DFT results

According to HSE06 hybrid DFT, BaMg2Ge2 in I4/mmm (r2SCAN structure) has an average Fermi velocity of 5.18 ×10⁵ m/s.